Simulation summary

| Crystal | Symmetry | System | Theory | Remark | Result |
|---|---|---|---|---|---|
| tetragonal Zn2HfGe | P4/mmm, #123 | - | r2SCAN | - | average DOS within approximately ±0.2 eV of the Fermi level 0.326 states/eV per atom; mean Fermi velocity ⟨vF⟩ 7.768 10⁵ m/s; Drude ħω_p (rms average over x, y and z) 6.624 eV; unscreened plasma energy in the basal plane 6.831 eV; bare c-axis plasma frequency ωp,c 6.190 eV; product of resistivity and electron mean free path, averaged over directions 10.83 10⁻¹⁶ Ω m² |
| orthorhombic RuTa3 | Immm, #71 | - | rev-vdW-DF2 | - | average DOS within approximately ±0.2 eV of the Fermi level 0.554 states/eV per atom; mean Fermi velocity ⟨vF⟩ 5.055 10⁵ m/s; structural energy difference relative to the P4/mmm form 26.37 meV per atom |
| tetragonal Al5Cu4Ni | P4/mmm, #123 | - | r2SCAN | - | average DOS within approximately ±0.2 eV of the Fermi level 0.209 states/eV per atom |
| orthorhombic Al3PtHf2 | Cmmm, #65 | - | HSE06 | - | average DOS within approximately ±0.2 eV of the Fermi level 0.396 states/eV per atom; shear modulus (VRH average) 81.89 GPa; E_Hill 205.1 GPa; ν (Hill average) 0.252; longitudinal sound velocity vl (polycrystalline) 4.931 km/s; shear sound speed (polycrystalline) 2.839 km/s |
| trigonal Ga2Mn2Ge | P-3m1, #164 | - | r2SCAN | - | average DOS within approximately ±0.2 eV of the Fermi level 0.562 states/eV per atom; spin polarisation in the vicinity of the Fermi level -55.97 %; largest local spin magnetic moment μ_spin 2.770 μ_B |
| tetragonal Ga2MnBaGe | P4/mmm, #123 | (100) biaxial strain, ε = -1.2% | r2SCAN | - | average DOS within approximately ±0.2 eV of the Fermi level 0.377 states/eV per atom; strain energy 4.175 meV per atom; average in-plane stress (tensile positive) -2.777 GPa |
| tetragonal NiRbSe2 | I-4m2, #119 | - | HSE06 | - | average DOS within approximately ±0.2 eV of the Fermi level 0.478 states/eV per atom; mean Fermi velocity ⟨vF⟩ 4.107 10⁵ m/s; shear modulus (VRH average) 18.74 GPa; E_Hill 47.09 GPa; c11 93.24 GPa; c12 16.88 GPa |
| Sr2GaGe | Amm2 | on the lattice of Ca2GaGe | HSE06 | - | average DOS within approximately ±0.2 eV of the Fermi level 0.274 states/eV per atom; mean Fermi velocity ⟨vF⟩ 4.369 10⁵ m/s |
| tetragonal NbTaN | P4/nmm, #129 | - | PBEsol | - | average DOS within approximately ±0.2 eV of the Fermi level 0.564 states/eV per atom; shear modulus (VRH average) 122.7 GPa; E_Hill 320.6 GPa; c11 465.6 GPa; c12 183.8 GPa; c13 188.2 GPa |
| cubic Co4NiTi | F-43m, #216 | - | PBEsol | - | average DOS within approximately ±0.2 eV of the Fermi level 1.556 states/eV per atom; spin polarisation in the vicinity of the Fermi level -69.93 %; shear modulus (VRH average) 86.35 GPa; E_Hill 226.4 GPa; c11 299.7 GPa; c12 149.4 GPa |
| Sr2CuS3 | Immm | - | r2SCAN+SOC | - | average DOS within approximately ±0.2 eV of the Fermi level 0.112 states/eV per atom |
| β-WB | Cmcm | -0.5% uniaxial strain along [001] | PBEsol | - | average DOS within approximately ±0.2 eV of the Fermi level 0.398 states/eV per atom; mean Fermi velocity ⟨vF⟩ 6.720 10⁵ m/s; strain energy 0.315 meV per atom; uniaxial stress (tension positive) -2.124 GPa |
| hexagonal AlCu2Mo | P63/mmc, #194 | - | HSE06 | - | average DOS within approximately ±0.2 eV of the Fermi level 0.316 states/eV per atom; spin polarisation in the vicinity of the Fermi level 13.18 %; largest local spin magnetic moment μ_spin 1.436 μ_B |
| La4Se3S | Pm-3m | on the lattice of Y4Se3S | PBEsol | doubtful: the k-mesh, or the interpolation on it, may be too coarse | average DOS within approximately ±0.2 eV of the Fermi level 0.423 states/eV per atom |
| tetragonal AgPd5S | P4/mmm, #123 | fixed Pd5AgSe cell | r2SCAN+rVV10 | doubtful | average DOS within approximately ±0.2 eV of the Fermi level 0.537 states/eV per atom |
| orthorhombic GaAl2In2N4As | Imm2, #44 | - | BEEF-vdW | - | average DOS within approximately ±0.2 eV of the Fermi level 0.052 states/eV per atom |
| tetragonal CuPdHf | I4mm, #107 | - | WC | - | average DOS within approximately ±0.2 eV of the Fermi level 0.402 states/eV per atom; mean Fermi velocity ⟨vF⟩ 4.923 10⁵ m/s |
| Al2Si | P4/nmm | - | r2SCAN | - | average DOS within approximately ±0.2 eV of the Fermi level 0.391 states/eV per atom |
| rhombohedral AlPt2Sr | R-3m, #166 | - | HSE06 | - | average DOS within approximately ±0.2 eV of the Fermi level 0.334 states/eV per atom; mean Fermi velocity ⟨vF⟩ 7.141 10⁵ m/s |
| L12 Pt3Ge | Pm-3m, #221 | - | OFR2 | - | average DOS within approximately ±0.2 eV of the Fermi level 0.376 states/eV per atom; mean Fermi velocity ⟨vF⟩ 3.275 10⁵ m/s |
| tetragonal GaZrSc | P4/nmm, #129 | - | mBEEF | - | average DOS within approximately ±0.2 eV of the Fermi level 0.755 states/eV per atom |
| monoclinic Sn2Si3C3 | Pm, #6 | fixed Ge2Si3C3 cell | r2SCAN+SOC | - | average DOS within approximately ±0.2 eV of the Fermi level 0.191 states/eV per atom |
| RuPt | P4/mmm | - | HSE06 | - | average DOS within approximately ±0.2 eV of the Fermi level 1.054 states/eV per atom; mean Fermi velocity ⟨vF⟩ 5.836 10⁵ m/s |
| ZrRu2Sn | Fm-3m | - | r2SCAN | - | average DOS within approximately ±0.2 eV of the Fermi level 0.086 states/eV per atom; shear modulus (VRH average) 114.5 GPa; E_Hill 290.6 GPa; c11 364.6 GPa; c12 131.8 GPa; c44 113.3 GPa |
| tetragonal PtSrGe3 | I4mm, #107 | [001] axis strained uniaxially by +3.6% | r2SCAN | - | average DOS within approximately ±0.2 eV of the Fermi level 0.305 states/eV per atom; strain energy 6.839 meV per atom; uniaxial stress (tension positive) 3.171 GPa |
| monoclinic Ni2Co3Fe | P2/m, #10 | - | PBEsol | - | average DOS within approximately ±0.2 eV of the Fermi level 1.058 states/eV per atom; spin polarisation in the vicinity of the Fermi level -68.02 %; shear modulus (VRH average) 103.3 GPa; E_Hill 269.3 GPa; largest local spin magnetic moment μ_spin 2.480 μ_B; ν (Hill average) 0.304 |
| cubic CoCr2 | Fd-3m, #227 | (111) biaxial strain, ε∥ = -1.5%, ε⊥ = 0 | r2SCAN | doubtful: the average over energy may be far from the value at the Fermi level itself, and can even change the other way | average DOS within approximately ±0.2 eV of the Fermi level 0.897 states/eV per atom |
| W2CSi | Pmm2 | - | rMS-RPBEl | - | average DOS within approximately ±0.2 eV of the Fermi level 0.476 states/eV per atom; mean Fermi velocity ⟨vF⟩ 3.576 10⁵ m/s |
| BaPdGe3 | I4mm | -2% uniaxial strain along [110] | optB88-vdW | - | average DOS within approximately ±0.2 eV of the Fermi level 0.410 states/eV per atom; strain energy 2.375 meV per atom; uniaxial stress (tension positive) -1.563 GPa |
| orthorhombic InPd5 | Cmmm, #65 | - | r2SCAN | - | average DOS within approximately ±0.2 eV of the Fermi level 0.816 states/eV per atom |
| cubic GaAgMgCa | F-43m, #216 | - | MS0 | - | average DOS within approximately ±0.2 eV of the Fermi level 0.453 states/eV per atom; mean Fermi velocity ⟨vF⟩ 8.149 10⁵ m/s |
| rhombohedral Hf4Ti | R-3m, #166 | fixed TiTa4 cell | r2SCAN | - | average DOS within approximately ±0.2 eV of the Fermi level 1.501 states/eV per atom; Drude ħω_p (rms average over x, y and z) 5.822 eV; unscreened plasma energy in the basal plane 5.785 eV; bare c-axis plasma frequency ωp,c 5.895 eV; product of resistivity and electron mean free path, averaged over directions 5.876 10⁻¹⁶ Ω m²; in-plane ρ0 × λ (⊥ c) 5.960 10⁻¹⁶ Ω m² |